Calculations on vacancy-assisted diffusion of substitutional Nb on W sites in α-W (path: the lowest for long-range travel) with r2SCAN (remark: the same calculation in PBEsol missed its lab check) yield a minimum eigenvalue of ΔPij = Pij(saddle) − ⟨Pij(ground state)⟩, averaged over orientations, P being the elastic dipole tensor (positive for expansion) of -4.8 eV, a middle eigenvalue of ΔP = P_saddle − ⟨P_ground state⟩, with ⟨ ⟩ the average over orientations (positive for lattice expansion) of 4.4 eV and a highest principal value of the activation elastic dipole tensor (saddle point minus orientation-averaged ground state, positive for expansion) of 5.1 eV. Calculations on Pd_{i} migration in CuAu-I ordered GaInAs2 (space group P-4m2) (an ordered alloy, path: the lowest for long-range travel within one plane, charge 0) with PBEsol (remark: a rival form or path lies close; not checked against measurements) yield a minimum eigenvalue of ΔPij = Pij(saddle) − ⟨Pij(ground state)⟩, averaged over orientations, P being the elastic dipole tensor (positive for expansion) of 0.1 eV, a middle eigenvalue of ΔP = P_saddle − ⟨P_ground state⟩, with ⟨ ⟩ the average over orientations (positive for lattice expansion) of 1.2 eV and a highest principal value of the activation elastic dipole tensor (saddle point minus orientation-averaged ground state, positive for expansion) of 3.3 eV. With HSE06, we obtain for Ag migration by the interstitial mechanism in rhombohedral LaAlO3 (space group R-3c) (path: the lowest for long-range travel, charge +1) (remark: rough, as the host's stress is far from linear; a rival form or path lies close; not checked against measurements) a minimum eigenvalue of ΔPij = Pij(saddle) − ⟨Pij(ground state)⟩, averaged over orientations, P being the elastic dipole tensor (positive for expansion) of -4.4 eV, a middle eigenvalue of ΔP = P_saddle − ⟨P_ground state⟩, with ⟨ ⟩ the average over orientations (positive for lattice expansion) of 9.3 eV and a highest principal value of the activation elastic dipole tensor (saddle point minus orientation-averaged ground state, positive for expansion) of 15.1 eV. Calculations on Cd migration by the vacancy mechanism in wurtzite ZnO (space group P63mc) (path: the lowest for long-range travel, on Zn's site, paired with a vacancy of Zn, charge -2) with HSE06 (remark: a rival form or path lies close; not checked against measurements) yield a minimum eigenvalue of ΔPij = Pij(saddle) − ⟨Pij(ground state)⟩, averaged over orientations, P being the elastic dipole tensor (positive for expansion) of -3.6 eV, a middle eigenvalue of ΔP = P_saddle − ⟨P_ground state⟩, with ⟨ ⟩ the average over orientations (positive for lattice expansion) of 1.2 eV and a highest principal value of the activation elastic dipole tensor (saddle point minus orientation-averaged ground state, positive for expansion) of 4.0 eV. Calculations on Au_{i} migration in ZrSiO4 (space group I4_1/amd) (path: the lowest for long-range travel along one line, charge +1) with HSE06 (remark: not checked against measurements) yield a minimum eigenvalue of ΔPij = Pij(saddle) − ⟨Pij(ground state)⟩, averaged over orientations, P being the elastic dipole tensor (positive for expansion) of -2.2 eV, a middle eigenvalue of ΔP = P_saddle − ⟨P_ground state⟩, with ⟨ ⟩ the average over orientations (positive for lattice expansion) of -1.2 eV and a highest principal value of the activation elastic dipole tensor (saddle point minus orientation-averaged ground state, positive for expansion) of 2.4 eV. With r2SCAN, we obtain for Ag_{i} migration in c-BN (path: the lowest for long-range travel, charge 0) (remark: not checked against measurements) a minimum eigenvalue of ΔPij = Pij(saddle) − ⟨Pij(ground state)⟩, averaged over orientations, P being the elastic dipole tensor (positive for expansion) of -28.0 eV, a middle eigenvalue of ΔP = P_saddle − ⟨P_ground state⟩, with ⟨ ⟩ the average over orientations (positive for lattice expansion) of -1.6 eV and a highest principal value of the activation elastic dipole tensor (saddle point minus orientation-averaged ground state, positive for expansion) of 29.9 eV. With RPBE, we obtain for W migration by the vacancy mechanism in theta-TaN (space group P-6m2) (path: the lowest for long-range travel along one line, on Ta's site, paired with a vacancy of Ta) (remark: a rival form or path lies close; not checked against measurements) a minimum eigenvalue of ΔPij = Pij(saddle) − ⟨Pij(ground state)⟩, averaged over orientations, P being the elastic dipole tensor (positive for expansion) of -1.4 eV, a middle eigenvalue of ΔP = P_saddle − ⟨P_ground state⟩, with ⟨ ⟩ the average over orientations (positive for lattice expansion) of 9.1 eV and a highest principal value of the activation elastic dipole tensor (saddle point minus orientation-averaged ground state, positive for expansion) of 14.4 eV. With PBEsol, we obtain for Ru_{i} migration in cubic Y2O3 (path: the lowest for long-range travel, charge +2) (remark: a change of spin could lower the barrier; the supercell may bias an open shell's anisotropy; not checked against measurements) a minimum eigenvalue of ΔPij = Pij(saddle) − ⟨Pij(ground state)⟩, averaged over orientations, P being the elastic dipole tensor (positive for expansion) of -9.0 eV, a middle eigenvalue of ΔP = P_saddle − ⟨P_ground state⟩, with ⟨ ⟩ the average over orientations (positive for lattice expansion) of 2.1 eV and a highest principal value of the activation elastic dipole tensor (saddle point minus orientation-averaged ground state, positive for expansion) of 13.9 eV.